Simulation summary

Task: estimate the vdW-DF2 result for GeSiO4 in Cmmm (+0.8% biaxial strain in the (001) plane).
Answer: ΔE vs. the undeformed cell 1.193 meV/atom and direction-averaged in-plane stress σ$_{ip}$ (positive for tension) 2.490 GPa

Q: What does EAM (force field) give for Fe$_9$Pd$_2$Pt in P4/mmm, #123 ((001) biaxial strain, ε = -0.5%)?
A: The ΔE vs. the undeformed cell is 0.157 meV/atom and the direction-averaged in-plane stress σ$_{ip}$ (positive for tension) is -0.418 GPa.

Task: estimate the DFT (LDA) result for ordered Ge$_{0.75}$Si$_{0.25}$ in R3m, #160 (strained +3.6% in shear between [0001] and [11$\bar{2}$0]).
Answer: ΔE vs. the undeformed cell 4.280 meV/atom and shearing stress (τ) 1.744 GPa

Task: estimate the DFT-PBEsol result for AsNb$_4$P$_5$Ta$_2$ in Imm2, #44 (biaxially strained by +1.5% in the (001) plane, cell otherwise fixed).
Answer: ΔE vs. the undeformed cell 10.52 meV/atom and direction-averaged in-plane stress σ$_{ip}$ (positive for tension) 7.164 GPa

Q: What does rev-vdW-DF2 give for W2Se3Te in P3m1 (+2.4% uniaxial strain along [1-100])?
A: The ΔE vs. the undeformed cell is 6.152 meV/atom and the longitudinal stress in uniaxial tension (+) or compression (−) is 3.760 GPa.

Q: What does optB86b-vdW give for galena (PbS) in Fm-3m (+1.2% shear strain between [001] and [110])?
A: The ΔE vs. the undeformed cell is 0.227 meV/atom and the shearing stress (τ) is 0.231 GPa.

Task: estimate the MACE-MPA-0 (machine-learned potential) result for ordered Pd$_2$Ge$_{0.5}$Si$_{0.5}$ in C2/m, #12 ((001) biaxial strain, ε = -2.4%) (remark: doubtful).
Answer: ΔE vs. the undeformed cell 10.05 meV/atom and direction-averaged in-plane stress σ$_{ip}$ (positive for tension) -4.107 GPa

Q: What does PET-MAD-S 1.6 (machine-learned potential) give for CdHg$_4$InSr$_2$ in R$\bar{3}$m, #166 (uniaxial strain ε = -0.8% along [1$\bar{1}$00])?
A: The ΔE vs. the undeformed cell is 0.095 meV/atom and the longitudinal stress in uniaxial tension (+) or compression (−) is -0.178 GPa.

Q: What does optB88-vdW give for 3R-GaSe ((0001) biaxial strain, ε = +2%)?
A: The ΔE vs. the undeformed cell is 6.392 meV/atom and the direction-averaged in-plane stress σ$_{ip}$ (positive for tension) is 1.863 GPa.

Task: estimate the DFT-PBE result for ordered Sn$_{0.125}$Si$_{0.875}$C in P3m1, #156 (uniaxial strain ε = +3% along [11$\bar{2}$0]).
Answer: ΔE vs. the undeformed cell 11.94 meV/atom and longitudinal stress in uniaxial tension (+) or compression (−) 11.21 GPa

Task: estimate the DFT (LDA) result for WCl6 in Im-3m (+0.5% biaxial strain in the (001) plane).
Answer: ΔE vs. the undeformed cell -0.324 meV/atom and direction-averaged in-plane stress σ$_{ip}$ (positive for tension) 0.165 GPa

Q: What does PET-OMat-S (machine-learned potential) give for 4H-BaMnO$_3$ ((11$\bar{2}$0) biaxial strain, ε = +3%) (remark: not the ground state)?
A: The ΔE vs. the undeformed cell is 17.05 meV/atom and the direction-averaged in-plane stress σ$_{ip}$ (positive for tension) is 6.425 GPa.

Task: estimate the DFT-PBEsol result for ordered In$_{0.5}$Al$_{0.5}$P in P$\bar{4}$m2, #115 (uniaxial strain ε = +2% along [001]).
Answer: ΔE vs. the undeformed cell 1.839 meV/atom and longitudinal stress in uniaxial tension (+) or compression (−) 1.391 GPa

Q: What does PBE+SOC give for ordered CdSe$_{0.5}$Te$_{0.5}$ in P$\bar{4}$m2, #115 ((001) biaxial strain, ε = -0.8%)?
A: The ΔE vs. the undeformed cell is 0.502 meV/atom and the direction-averaged in-plane stress σ$_{ip}$ (positive for tension) is -0.308 GPa.

Task: estimate the PET-OMat-S (machine-learned potential) result for γ-N$_3$Nb$_4$ ((100) biaxial strain, ε = +1%).
Answer: ΔE vs. the undeformed cell 4.494 meV/atom and direction-averaged in-plane stress σ$_{ip}$ (positive for tension) 5.710 GPa

Q: What does PET-MAD-S 1.6 (machine-learned potential) give for CuGaO$_8$W$_2$ in P2, #3 (strained +2.25% in shear between [001] and [010])?
A: The ΔE vs. the undeformed cell is 0.963 meV/atom and the shearing stress (τ) is 1.343 GPa.